Crystal	Case	Theory	Remark	Formation energy shift per percent of tensile biaxial (001) strain, q = +1, at E_F = E_V [meV/%]	Strain derivative of the defect formation energy under uniaxial tension along [100], charge state +1, Fermi level at the VBM [meV/%]
monoclinic HfO2	interstitial Li next to an In substitutional on Hf (Li_i–In_Hf), minimum-energy configuration at every charge state	HSE06 hybrid DFT	the supercell may bias an open shell's anisotropy; not checked against measurements	-95	-57